{"compound": "orthorhombic La2SnSb", "space_group": "Cmcm", "method": "r2SCAN+rVV10", "ΔEf [eV per atom]": -1.22}